First-principles data

## B-doped tetragonal (P42/nmc) HfO2 with B on 6.25% of cation sites and compensating vacancies on 1.56% of O sites, unstressed, disorder represented by a single Hf30B2O63 quasirandom cell
GGA-PBEsol results
remark: not checked against measurements; the tetragonal cell is distorted, and is tetragonal only on average
shortest edge of the pseudocubic cell: 5.044 Å
middle edge of the pseudocubic cell: 5.052 Å
longest edge of the pseudocubic cell: 5.170 Å

## organosilicate glass (SiCOH) with one methyl group to three Si (modelled as Si30C10O55H30), reaction Si-CH3 + H2O → Si-OH + CH4 of one molecule with one Si-CH3 bond, at one 1.83 Å bond picked as typical, with the attacked Si bonded to O at 1.61, O at 1.62, O at 1.64 and C at 1.83 Å, and the leaving C to 3 H and 1 Si at angles of 110°, 111° and 112° to the bond
r2SCAN+rVV10 results
remark: this method missed its lab check on reaction energies; the glass is a bond-switching model
reaction energy (from the free gas and the empty glass, with the by-product removed to the gas, negative if favourable): -1.15 eV

## bare α-Al2O3(0001), ordered monolayer of C6H6O (R-OH → RO* + H*, R = phenyl, H* on a surface anion)
r2SCAN+rVV10 on rev-vdW-DF2 geometries results
remark: this kind of calculation missed its lab check
packing density with the lowest energy per molecule (out of 2.56, 3.41 and 5.11): 3.41 molecules/nm²

## Ge–H bond scission by OH⁻(aq) in the Ge(GeH3)2(OH)-H cluster model of germanium, with 3 extra explicit water molecules and 1 M etchant, via an associative route
ωB97M-V/C-PCM//B3LYP-D4 results
remark: this method missed its lab check; the change with temperature is unreliable; rough, as its top isn't a saddle; ωB97M-V's barriers for Ge and SiGe are far above those from measured etch rates
log10 of the Eyring rate per bond in s⁻¹ (80 °C, 1 mol/L of etchant): -2.6

## amorphous In-Ga-Zn oxide (In:Ga:Zn = 2:1:1), In atom (bonded to 6 O; 3.91 Å from the defect) at interstitial H (charge -1; as a hydroxyl; nearest metals Ga at 2.4 Å, Ga at 2.7 Å, In at 2.7 Å, Ga at 2.8 Å and Ga at 3.1 Å)
r²SCAN results
remark: not checked against measurements; a learned potential made the glass; the structure isn't a minimum in HSE06; it may ionize in a larger cell; metals trap two of the electrons, and in HSE06 such forms are almost never as stable as charge +1; without the cell's charged background, about 0.2 eV higher per unit of positive charge; with the core hole its sign may differ
initial-state In 1s binding-energy shift (relative to its element's mean in the defect-free film): -0.01 eV
initial-state In 1s binding-energy shift (relative to the same atom without the defect): -0.28 eV

## zincblende ZnS(110) surface with one H2S adsorbed per surface Zn atom and 1/3 of the molecules dissociated to SH + H, band of the torsion of SH2 bonded to Zn (2 modes per cell), 1.2 nm² surface cell
r2SCAN+rVV10 results
harmonic wavenumber (intensity-weighted mean): 331 cm-1
harmonic wavenumber with D in place of H: 237 cm-1

## m-ZrO2(-111) surface hydroxylated with 4.5 bridge-bonded OH per nm², reaction OH* + aniline → NHPh* + H2O (surface group's replacement), 1.33 nm² supercell
ωB97M-V//r2SCAN+rVV10 results
remark: not checked against measurements
adsorption energy before reaction (negative if bound): -1.53 eV

## polar orthorhombic (Pca21) Hf0.5Zr0.5O2 with Y on 3.12% of the cation sites, Ga on 3.12% of the cation sites and compensating vacancies on 1.56% of the O sites, stress-free, one quasi-random Hf15Zr15YGaO63 cell, uniform polarization reversal through the tetragonal structure
GGA-PBEsol results
remark: the same calculation in r2SCAN+rVV10 missed its lab check; real films switch at far lower fields
intrinsic coercive field from the path's steepest slope (forward): 9.1 MV/cm
intrinsic coercive field from the path's steepest slope (backward): 6.2 MV/cm

## W(CO)(NO) → W(NO) + CO (gas phase)
CCSD(T)//ωB97X-D3(BJ) results
remark: not checked against measurements; some of this molecule's thresholds have a large triples correction; spin-contaminated; a ground state's spin is unsure
bond dissociation energy at 0 K: 1.65 eV

## Si substituting for Al at the Σ3 (111)[1-10] symmetric tilt grain boundary in CsCl-type RuAl, substituting on the most open Al site, one solute atom per 0.62 nm²
r²SCAN results
remark: not checked against measurements
segregation energy from a substitutional site in bulk RuAl (negative if bound): 0.94 eV

## polar Pca2_1 Hf0.5Zr0.5O2(001) slab between the (110) faces of two tungsten electrodes shorted together, 8 cation planes thick, ordered alloy, bcc W strained to fit the film, abrupt single-domain model, polarization counted from cubic fluorite, with 1/2 O removed for each outermost cation at its top interface, polarized toward the top interface
LDA on r2SCAN+rVV10 geometries results
remark: not checked against measurements
out-of-plane electric field in the film (negative if it opposes the polarization): -2.4 MV/cm

## 4H-SiC (P63mc) with In on 2.08% of the C sites (1.0×10²¹ cm⁻³), periodic array of neutral dopants, site beside 4 Si (hexagonal), at the undoped r2SCAN lattice, site symmetry 3m, no spin-orbit coupling
HSE06 on r2SCAN geometries results
remark: not checked against measurements; another form is close in energy, and other methods may prefer it
band velocity relative to the undoped band's (corrected for the array's band folding, valence band, at the level that one hole per dopant would reach): 0.82
spectral weight kept by the unfolded band (valence band, at the level that one hole per dopant would reach): 78 %
share of the band on In (valence band, at the level that one hole per dopant would reach): 0.7 %
share of the band on the replaced atom before doping (valence band, at the level that one hole per dopant would reach): 1.6 %